Calculated properties

WMoSiGe<sub>3</sub> (Cm, #8) by r2SCAN => shortest interatomic distance 2.610 Å
Nb<sub>5</sub>In<sub>2</sub> (C2/m, #12) by r2SCAN => shortest interatomic distance 2.775 Å
Mg13Mn (C2/m) by r2SCAN (remark: not the ground state) => shortest interatomic distance 2.867 Å
MgCdSe2 (Cm) by HSE06 => shortest interatomic distance 2.576 Å